r2SCAN meta-GGA gives an O atom (neighbours Ga at 1.83 Å (which has 4 O), Zn at 1.90 Å (4 O), Ga at 1.96 Å (3 O); 2.8 Å from the defect) at interstitial H (charge -1; as H on metal; nearest metals Ga at 1.5 Å, Ga at 3.6 Å, Ga at 3.6 Å and Zn at 3.9 Å) in low-density amorphous InGaZnO₄ (4.75 g/cm³) (remark: not checked against measurements; a learned potential made the glass; usually not the lowest form at this charge; without the cell's charged background, about 0.2 eV higher per unit of positive charge; with the core hole its sign may differ) an O 1s binding energy shift without final-state effects, relative to the O average in the defect-free film of 0.57 eV and a change in the atom's initial-state O 1s binding energy on introducing the defect of -0.68 eV.